{"formula": "ScRhTe", "sg": "F4̄3m", "case": "(1 1 0) facet", "xc": "r2SCAN+rVV10", "semilocal ionisation energy [eV]": 3.66, "semilocal electron affinity [eV]": 2.80}